Calculated properties

a single Pt adatom on single-layer WSe$_2$ with its in-plane lattice constant expanded by 3% in both directions was studied in DFT-PBEsol (remark: the same calculation in r2SCAN+rVV10 missed its lab check on barriers), where its minimum activation energy for surface diffusion by hopping equals 0.809 eV.
gaseous Mn(SiH3)(CO)4 (name: tetracarbonyl(silyl)manganese) was studied in G0W0@ωB97X-D3(BJ)//ωB97X-D3(BJ) (remark: not checked against measurements), where its ionisation energy of occupied level 7, counted from the highest, degenerate levels grouped equals 15.9 eV, its ionisation energy of occupied level 8, counted from the highest, degenerate levels grouped equals 15.9 eV, its ionisation energy of occupied level 9, counted from the highest, degenerate levels grouped equals 16.3 eV, its ionisation energy of occupied level 10, counted from the highest, degenerate levels grouped equals 16.8 eV, its ionisation energy of occupied level 11, counted from the highest, degenerate levels grouped equals 17.7 eV and its ionisation energy of occupied level 12, counted from the highest, degenerate levels grouped equals 19.1 eV.
Within DFT-r2SCAN, an In atom (bonded to 5 O at 2.08 to 2.28 Å) in amorphous InZnO_x (In/Zn = 1/1) (defect-free, quenched sample 5) (remark: such values missed their lab check, which had only other elements; a learned potential made the glass) is found to have a ¹¹⁵In nuclear quadrupole coupling constant (C_Q) of 248 MHz and an EFG asymmetry parameter η of 0.36.
Within DFT-r2SCAN, an O atom (bonded to 4 Zn; 2.57 Å from the defect) at an O vacancy (charge 0; the missing O was bonded to 2 In and 2 Zn; nearest metals In at 1.7 Å, Zn at 1.9 Å, Zn at 2.1 Å, In at 2.9 Å and Zn at 3.2 Å) in amorphous InZnO_x (In/Zn = 1/5) (remark: not checked against measurements; a learned potential made the glass; it may ionize in a larger cell; with the core hole its sign may differ) is found to have an initial-state oxygen 1s core-electron binding energy minus its mean value in the film without defects of -0.10 eV and an initial-state chemical shift of the O 1s XPS binding energy from the same atom's defect-free value of 0.23 eV.
Within r2SCAN on HSE06 geometries, a complex of Sc on the Ga site and As on the N site in wurtzite GaN (charge +2, spin 1, about Cs symmetry, nucleus: Ga with 4 N at 1.95 to 1.96 Å, 3.51 Å from the atom with the most spin) (remark: the isotropic part lacks core polarization; in a test radical the isotropic part was over 25% off the all-electron value) is found to have an A$_{iso}$(⁶⁹Ga) of -13.4 MHz and a ⁶⁹Ga anisotropic hyperfine parameter b (A∥ = a + 2b) of -0.44 MHz.
Within LAK ΔSCF on r2SCAN geometries, amorphous InGaZnO_x (In/Ga/Zn molar ratio 2/3/1) (defect-free) (remark: such values missed their lab check; a learned potential made the glass) is found to have a change in the average O 1s minus Ga 2p core-level binding-energy separation with respect to crystalline β-Ga$_2$O$_3$, mean over 8 quenched samples of -0.23 eV, a change in mean BE(O 1s) − BE(Ga 2p), quenched minus crystalline β-Ga$_2$O$_3$, lowest of 8 quenched samples of -0.35 eV, a change in the mean O 1s − Ga 2p binding-energy difference relative to crystalline β-Ga$_2$O$_3$, highest of 8 quenched samples of -0.15 eV, a 1 × standard deviation of the change in the average binding-energy difference, O 1s minus Ga 2p, over 8 melt-quenched models of 0.06 eV, an ensemble-mean change over 8 quenched samples in the average O 1s minus In 3d binding-energy separation relative to crystalline In$_2$O$_3$ of 0.19 eV and a shift in mean E$_B$(O 1s) − E$_B$(In 3d) with respect to crystalline In$_2$O$_3$, lowest of 8 quenched samples of 0.04 eV.
atomic Ni adsorbed on Si-terminated NiSi2(111) precovered with 7.8 Si per nm² (1.15 nm² cell) was studied in rev-vdW-DF2 (remark: this method missed its lab check on clean surfaces), where its E$_f$ vs. bulk Ni equals -0.35 eV and its change in adsorption energy relative to the clean surface (positive = weaker binding) equals -0.07 eV.
Ni(dmap) adsorbed on Ni/Si-terminated NiSi(111) precovered with 10.4 O per nm² (1.54 nm² cell, dmap: 1-dimethylamino-2-propoxide) was studied in rev-vdW-DF2 (remark: this method missed its lab check on clean surfaces; the surface itself rearranges; the layer rearranges into a lower form than its reference; the layer has a lower arrangement that the search missed; may include a further rebuilding of the surface; the clean surface's cell may differ in width; it binds differently on the clean surface), where its change in adsorption energy relative to the clean surface (positive = weaker binding) equals 0.14 eV.
Rh diffusion via vacancies in WSi$_2$ in I4/mmm (on Si's site, paired with a vacancy of Si) was studied in RPBE on r2SCAN geometries (remark: the same calculation in r2SCAN missed its lab check; may not be converged with the cell's size; an upper bound), where its activation energy for diffusion with a frozen-in vacancy concentration equals 0.51 eV.
Within DFT-HSE06, a complex of Ti on the Hf site and Sn on the Hf site in monoclinic HfO$_2$ in P2$_1$/c (charge -1, spin 1/2, about C1 symmetry, nucleus: O with 3 Hf at 2.11 to 2.22 Å and 1 Ti at 2.19 Å, 2.19 Å from the atom with the most spin) is found to have a ¹⁷O hyperfine coupling (A$_{xx}$ + A$_{yy}$ + A$_{zz}$)/3 of 1.41 MHz, an anisotropic part b of the ¹⁷O hyperfine interaction (A∥ = a$_{iso}$ + 2b) of -1.73 MHz and a Voronoi spin population of the atom of 0.012 electrons.
Within DFT-HSE06, substitutional Si on an Ga site near the amorphous Al$_2$O$_3$/amorphous InGaZnO$_4$ interface (0.3 Å into the amorphous InGaZnO4 from interface 2, at a site bonded to 5 O) (remark: one site in one model) is found to have a net magnetic moment (spin only) in charge state +2 of 1 μ_B, a distance from the Si atom to its nearest bonded neighbor, O, in the +2 charge state of 1.651 Å, an IAO partial charge on Si (charge state +2) of 1.74 e and a peak single-atom spin from Hirshfeld population analysis, on O, in the +2 charge state of 0.51 μ_B.
Within HSE06 on r2SCAN geometries, an In atom (bonded to 5 O; 2.48 Å from the defect) at an O vacancy holding one H (charge -1; as H on metal; the missing O was bonded to 4 In; nearest metals In at 2.0 Å, In at 2.0 Å, In at 2.5 Å, In at 2.5 Å and Zn at 3.4 Å) in amorphous InGaZnO_x (In/Ga/Zn molar ratio 10/1/1) (remark: such values missed their lab check, which had only other elements; a learned potential made the glass; it may ionize in a larger cell; metals trap two of the electrons, and in HSE06 such forms are almost never as stable as charge +1) is found to have a ¹¹⁵In nuclear quadrupole coupling constant (C_Q) of -376 MHz.
Mn on the Ti site in rutile (TiO$_2$) (charge 0, spin 3/2, about D2h symmetry, nucleus: Mn with 6 O at 1.90 to 1.93 Å, part of the defect and with the most spin) was studied in DD-PBE0 on HSE06 geometries (remark: transition-metal guests' couplings missed their lab check; the orbital term is left out, and may be large), where its isotropic part of the manganese-55 hyperfine interaction equals -125 MHz and its A$_{aniso}$(⁵⁵Mn) (A∥ = A$_{iso}$ + 2A_aniso) equals 2.77 MHz.
Within rev-vdW-DF2, RuF5* dissociation to RuF4* + F* on Si/Ru(0001) with 11.8 Si atoms/nm² (cell cross-section 1.02 nm^2) (remark: the layer has a lower arrangement that the search missed; an earlier saddle may be higher; a reactant or product has no intact minimum; further bonds break past the saddle) is found to have a ruthenium-fluorine distance in the activated complex (bond being broken) of 2.61 Å, an absolute value of the transition-state imaginary frequency, frozen slab of 35 1/cm and a net Bader charge of the adsorbate at the transition state of -2.31 e.
Within DFT-r2SCAN, a single Rh impurity in phosphosilicate glass at 1 P : 8 Si (charge +3, mean over cells' lowest sites) (remark: the glass is a bond-switching model) is found to have a Bader charge of Rh of 1.47 e and a N↑ − N↓ of 2 μ_B.
An In atom (bonded to 5 O; 2.73 Å from the defect) at an O vacancy holding two H (charge +2; as one H on metal and a hydroxyl; the missing O was bonded to 2 In, 1 Ga and 1 Zn; nearest metals Zn at 2.0 Å, In at 2.2 Å, In at 2.3 Å, Ga at 2.5 Å and In at 3.4 Å) in amorphous InGaZnO_x (In/Ga/Zn molar ratio 1/2/1) was studied in DFT-r2SCAN (remark: such values missed their lab check, which had only other elements; a learned potential made the glass), where its ¹¹⁵In nuclear quadrupole coupling constant (C_Q) equals 92 MHz and its EFG asymmetry parameter η equals 0.81.
SiI$_2$N(CH$_3$)$_2$ surface species on a Mo$_5$Si$_3$(110) slab with silicon termination was studied in RPBE//rev-vdW-DF2 (remark: the same calculation in rev-vdW-DF2 missed its lab check; some starts fell apart, so it may be short-lived), where its formation energy w.r.t. CH$_4$(g), NH$_3$(g), SiH$_4$(g), HI(g) and H$_2$(g) equals 0.73 eV.
Within ωB97X-D3(BJ), an intermediate of the gas-phase ligand exchange Nb(CH3)Cl4 + Al(CH3)3 → Nb(CH3)2Cl3 + Al(CH3)2Cl (singlet, with both the old and the new bonds) is found to have an entropy with respect to the infinitely separated reactants (298 K, 1 bar) of -195.6 J/(mol K), a r(Nb–H) for the extra bond linking the two reactants of 2.24 Å, a MBO(Nb–H) for the additional bond between reactants 1 and 2 of 0.14 and a net Hirshfeld charge on the first reactant moiety of 0.04 e.
Ni on the Al site in sapphire (Al$_2$O$_3$) (charge -1, spin 1, about C3 symmetry, nucleus: Ni with 6 O at 1.98 to 2.07 Å, part of the defect and with the most spin) was studied in DD-PBE0 on HSE06 geometries, where its Voronoi spin population of the atom equals 1.749 electrons.
Within DD-r2SCAN + one-dimensional multiphonon theory with HSE06 coupling, C on the Si site in beta-Si$_3$N$_4$ (net spin 1 μB at charge +1 and 0 μB at charge 0) (remark: one vibration describes it poorly; from an extrapolated curve; such values missed their lab check badly, and real capture can be far faster) is found to have a direct NMP hole capture cross section, 300 K, charge state 0 of 7.4e-15 cm².
The reaction H2O(g) → OH* + H* (dissociative adsorption; OH goes to the In atom and H to the Sb atom) at two bonded surface atoms (bare In and bare Sb) on bare InSb(110) (1.80 nm² cell) was studied in r2SCAN+rVV10, where its Bader charge of reacting Sb (TS) equals -0.23 e, its Bader charge of reacting In (TS) equals 0.85 e, its Bader charge of reacting O (TS) equals -1.16 e and its Bader charge of reacting H (TS) equals -0.03 e.
Within ωB97M-V//r2SCAN+rVV10, the ligand transfer F* + SiHCl(CH3)2 → Cl* + SiHF(CH3)2, which hands Cl to a top Al atom (originally bonded to 5 F) on α-AlF$_3$ (11$\bar{2}$0) surface (1.39 nm² cell) (remark: not checked against measurements; the ligand ends on another atom) is found to have an energy of reaction between the separated reactants and the separated products of -0.14 eV and a desorption energy of the volatile product of 0.61 eV.
Ga_i at the a-SiO$_2$/a-InGaZnO$_4$ interface (model no. 2) (2.3 Å into the amorphous SiO2 from interface 2, bonded to 4 O at charge +3, bonded to 1 O at charge +1) was studied in DFT-HSE06 (remark: one site in one model; not converged with the cell's size; its depth differs with its charge; this method missed its lab check), where its thermodynamic transition level ε(+3/+1) relative to the valence band maximum of amorphous InGaZnO$_4$ equals 2.31 eV, its conduction band minimum of amorphous InGaZnO$_4$ minus the (+3/+1) charge transition level equals 0.32 eV, its thermodynamic transition level ε(+3/+1) relative to the valence band maximum of amorphous SiO$_2$ equals 3.16 eV and its conduction band minimum of amorphous SiO$_2$ minus the (+3/+1) charge transition level equals 4.31 eV.
The reaction Ga(C2H5)3(g) → Ga(C2H5)2* + C2H5* (dissociative adsorption) at two atoms of one trimer (bare As and bare As) on clean InAs(111)B-2×2 (1.92 nm² cell) was studied in r2SCAN+rVV10 (remark: this method missed its lab check on barriers), where its activation energy from the adsorbed state equals 1.38 eV, its ΔE$_{TS}$ with reactants at infinite separation as reference equals 0.48 eV and its effective energy barrier (largest climb from any state to any later state on the path) equals 1.38 eV.